Task: estimate the PBEsol result for BaMgAu2Zn [I-4m2].
Answer: minimum optical phonon frequency ω_min at the Γ point (imaginary modes negative) 64.18 cm^-1

Q: What does HSE06 give for a thin film exposing the (0001) face of Mg3La (around 8 Å in thickness)?
A: The work function is 3.28 eV.

Q: What does HSE06 give for Co_{V} in trirutile Ta2VO6 (1 out of 4) (remark: not the ground state)?
A: The calculated widest band gap in the vicinity of the Fermi level is 1.340 eV, the calculated HOMO-LUMO energy gap ΔE_HL is 1.340 eV, the total spin moment per cell is 12 Bohr magnetons and the largest local spin magnetic moment μ_spin is 2.710 Bohr magnetons.

Task: estimate the r²SCAN+D3(BJ) result for an ultrathin sheet of TiOCl [#59] (1L).
Answer: work function 5.14 eV

Q: What does PBEsol give for MgCdTeSe [#9]?
A: The directionally averaged hole effective mass (harmonic mean) is 0.304 m_0, the G_VRH is 13.78 GPa, the E_VRH is 37.38 GPa, the highest zone-center phonon frequency of the computed cell is 281.8 cm^-1, the mixing energy relative to MgCdSe2 and MgCdTe2 in the I-42d structure is 7.122 meV per atom and the ν_H is 0.357.

Task: estimate the HSE06 result for MgV2O5 [#63].
Answer: largest local spin magnetic moment μ_spin 0.775 Bohr magnetons

Task: estimate the r²SCAN+SOC result for As substituting for Si (site 2 of 3) in VNi2Si3 [R3m] (1 in 12).
Answer: substitution energy E_sub 0.81 eV

Q: What does PBEsol give for SrAuSi [#187] (remark: doubtful)?
A: The density of states within about 0.4 eV of the Fermi energy is 0.540 states/eV per atom.

Task: estimate the r2SCAN result for neutral V_{Sc} (12-fold site) in Sc3Si [#62] (cell size N_atoms = 32).
Answer: largest atomic shift in the host crystal 0.207 Å

Task: estimate the HSE06 result for Se_{P} in Cu2PS4 [#121] (1 out of 8) (remark: doubtful: it relaxed to a cell whose proportions differ from the given one's by over 8%).
Answer: substitution energy E_sub 2.56 eV

Task: estimate the EAM (force field) result for a (100)-oriented NiCu2Al surface [#119] (3.6 Å slab).
Answer: surface energy 1.51 J/m2

Task: estimate the PBEsol result for LiH3Si2O6 [Fdd2].
Answer: heat of formation -2.12 eV/atom

Task: estimate the HSE06 result for a neutral Cu interstitial in BaSrTe2 [R-3m] (28-atom cell, from the pure elements) (remark: doubtful: it includes the strain energy of another functional's geometry).
Answer: ΔE_f 1.63 eV

Task: estimate the r²SCAN+SOC result for a (001)-oriented TaRh2 surface [#63] (3.9 Å slab).
Answer: work function 4.68 eV

Q: What does PBEsol give for a (001)-oriented BaScCuTe3 surface [#11] (9.2 Å slab)?
A: The E_vac − E_VBM is 4.68 eV.

Q: What does HSE06 give for Cu_{Zn} in chalcopyrite ZnSnP2 (1 out of 8)?
A: The calculated widest band gap in the vicinity of the Fermi level is 1.491 eV and the calculated HOMO-LUMO energy gap ΔE_HL is 0.000 eV.
Experiment gives undoped ZnSnP2 (I-42d) a band gap of 1.66 eV.